Simulation summary

| compound | symmetry | system | functional | remark | result |
|---|---|---|---|---|---|
| NiSeO3 | Pnma | -3% biaxial strain in the (001) plane | r²SCAN | not the ground state | volume 11 Å³ per atom |
| orthorhombic MnCoSi | - | - | PBEsol+SOC | - | net magnetic moment 1.2 μB per atom |